Simulation summary

We ran r2SCAN meta-GGA on the (104) face of Ni6O7 (P-1) and found that its adsorption energy of O by r2SCAN is 3.11 eV.
We ran r2SCAN+rVV10 on Y3IrO (Cmcm) and found that its bulk modulus is 105 GPa.